Simulation summary

YIrGe (Pnma), (010) surface, 8.5 Å film by HISS (remark: doubtful: it includes the strain energy of another functional's geometry) → surface energy γ 1.77 J/m2
RhAsTe (P2<sub>1</sub>/c, no. 14), (010) facet, film thickness 6.2 Å by MACE-MPA-0 (machine-learned potential) → surface energy γ 0.77 J/m2
GdCuCd (P-62m), (10-10) surface, 19.2 Å film by HSE (remark: doubtful: it includes the strain energy of another functional's geometry) → surface energy γ 1.29 J/m2
Ta<sub>3</sub>Ni<sub>4</sub> (I4/mmm, no. 139), (100) facet, film thickness 7.8 Å by r2SCAN+rVV10 (remark: doubtful: it includes the strain energy of another functional's geometry) → surface energy γ 3.44 J/m2
Ti3Ni5 (P4/mmm), (110) surface, 10.8 Å film by GGA-PBEsol → surface energy γ 2.06 J/m2
AgCu<sub>2</sub> (P3<sub>1</sub>12, no. 151), (11-20) facet, film thickness 8.4 Å by r2SCAN+SOC (remark: doubtful: it includes the strain energy of another functional's geometry) → surface energy γ 1.38 J/m2
Tl2MnSnCl6 (R-3), (11-20) surface, 11.1 Å film by LDA (remark: not the ground state; doubtful: it includes the strain energy of another functional's geometry) → surface energy γ 0.21 J/m2
Pt3Cu7 (C2/m), (010) surface, 5.6 Å film by HSE (remark: doubtful: it includes the strain energy of another functional's geometry) → surface energy γ 1.66 J/m2